Calculated properties

[HSE] CaScCuSe3 in Cmcm, #63, Pt substituting for Cu (PtCu), 1 out of 6: calculated width of the largest electronic gap close to EF = 1.409 eV, calculated highest occupied to lowest unoccupied eigenvalue gap = 0.000 eV
[HSE] Ca5MgS6 in C2/m, #12: calculated width of the largest electronic gap close to EF = 3.551 eV, calculated highest occupied to lowest unoccupied eigenvalue gap = 3.551 eV
[HLE17] Cd4Hg2SeTe5 in P3m1, #156, neutral Te on the Hg site (TeHg) (next to 1 Se and 3 Te), 36 atoms per supercell: calculated width of the largest electronic gap close to EF = 0.484 eV, calculated highest occupied to lowest unoccupied eigenvalue gap = 0.484 eV
[GW (G₀W₀@r2SCAN)] Pb3Ti2SnO9 in Pmm2, #25, S substituting for O (SO) (site 6 of 6), 1 out of 18: calculated width of the largest electronic gap close to EF = 3.146 eV, calculated highest occupied to lowest unoccupied eigenvalue gap = 3.146 eV